Simulation summary

* SrVSi2O6 (space group C2/c), at 300 K: r2SCAN+U phonon thermal conductivity in the a direction inside one 100 nm grain 4.8 W/(m K), κ_L ∥ b (within one 100 nm grain) 3.6 W/(m K), κ_L ∥ c (within one 100 nm grain) 6.3 W/(m K)
* Ca(VO)₂(PO₄)₂ (space group Fdd2): r2SCAN+U (remark: without LO-TO splitting) highest optical phonon frequency at Γ 1137 cm⁻¹
* Ba2Cu2GaF12 (space group P-1): DFT (r2SCAN) heat of formation -2.95 eV/atom
* La₄CuO₇ (space group C2/m): DFT (r2SCAN) mean CLTE (100 K) 6.8 ppm/°C, mean CLTE (200 K) 10.5 ppm/°C, mean CLTE (300 K) 11.8 ppm/°C, mean CLTE (400 K) 12.4 ppm/°C, mean CLTE (500 K) 12.7 ppm/°C, mean CLTE (700 K) 13.0 ppm/°C
* Sr₃ScRhO₆ (space group R-3c): hybrid DFT (HSE06) clamped-ion dielectric permittivity ε(∞) 4.15, refractive index 2.04, optical birefringence 0.193, normal-incidence reflectivity from ε_∞ 0.117, electronic polarisability 18.3 Å³ per formula unit
* ordered Mg₀.₅Cd₀.₅Te (space group R3m): r2SCAN+rVV10 (remark: without LO-TO splitting) highest optical phonon frequency at Γ 254 cm⁻¹
* LiTlHPO₃ (space group C2): r2SCAN+rVV10 and r2SCAN C46 -2.4 GPa
* paradamite (Zn₂(AsO₄)(OH)): DFT (r2SCAN) mass-specific isochoric heat capacity at 298 K 0.544 J g⁻¹ K⁻¹
* chalcopyrite CdSnAs2 (space group I-42d), holes: r2SCAN+SOC (remark: The undoped crystal's own electrons and holes change the coefficient by 10 μV/K or more up to 10¹⁹ per cm³ at 300 K, up to 10¹⁹ at 600 K and up to 10²⁰ at 900 K, and the second set's often at heavier doping and lower temperature too. Those values, of which some even have their sign reversed, hang on the gap, and on giving electrons and holes the same relaxation time. r2SCAN usually makes a gap too narrow. HSE06 gives these bands a gap of 0.25 eV) Seebeck coefficient S at T = 900 K and doping concentration 1e+18 cm⁻³ -45 uV/K, Seebeck coefficient S at T = 900 K and doping concentration 1e+19 cm⁻³ 61 uV/K, Seebeck coefficient S at T = 900 K and doping concentration 1e+20 cm⁻³ 228 uV/K, Seebeck coefficient S at T = 900 K and doping concentration 1e+21 cm⁻³ 110 uV/K
* GaSb₃(PO₄)₆ (space group R3): DFT (r2SCAN) Ga phonon band center 236 cm⁻¹, Sb phonon band center 247 cm⁻¹, P phonon band center 656 cm⁻¹, O phonon band center 525 cm⁻¹
* CoSb2 (space group Pnnm), holes: HSE06+SOC Seebeck coefficient S at T = 600 K and doping concentration 1e+18 cm⁻³ 0 uV/K, Seebeck coefficient S at T = 600 K and doping concentration 1e+19 cm⁻³ 0 uV/K, Seebeck coefficient S at T = 600 K and doping concentration 1e+20 cm⁻³ 0 uV/K, Seebeck coefficient S at T = 600 K and doping concentration 1e+21 cm⁻³ 1 uV/K
* Sr₅Bi₂O₂ (space group P4/mmm): r2SCAN+rVV10 Sr phonon band center 116 cm⁻¹, Bi phonon band center 70 cm⁻¹, O phonon band center 291 cm⁻¹
* ZnIn2Te2S2 (space group P1), at 300 K: r2SCAN+rVV10 phonon thermal conductivity in the a direction inside one 100 nm grain 2.1 W/(m K), κ_L ∥ b (within one 100 nm grain) 2.7 W/(m K), κ_L ∥ c (within one 100 nm grain) 3.1 W/(m K)
* MnTa2S5 (space group Cmcm): r2SCAN+rVV10 (remark: has imaginary modes) phonon ω_min (imaginary modes negative) -14 cm⁻¹
* HfZr3O8 (space group P-1): DFT (r2SCAN) shortest Hf–O distance 2.05 Å, shortest Zr–O distance 2.05 Å
* BaZn₂Sn₂ (space group P4/nmm): DFT (r2SCAN) average linear thermal expansion coefficient at room temperature 18.1 ppm/°C, coefficient of thermal expansion at room temperature in the full quasiharmonic approximation 19.9 ppm/°C, electronic contribution to the thermal expansion coefficient 0.1 ppm/°C, thermodynamic Gruneisen parameter (300 K) 1.69, rate of pressure rise with temperature at constant volume at room temperature 2.7 MPa/K, zero-point volume expansion 0.43 % of volume